With HISS, we obtain for an O vacancy with added Cl near the interface of orthorhombic HfO2(100) on amorphous SiO2 (0.3 Å into the orthorhombic HfO2 from interface 1) (remark: one site in one model; shallow levels aren't counted; the passivant doesn't stay bonded at the defect; includes a wider rearrangement of the stack; its depth differs with its charge) a stable charge state with the Fermi level at the VBM of orthorhombic HfO2 of 3 e and a thermodynamically stable charge state at EF = E_CBM of orthorhombic HfO2 of -1 e.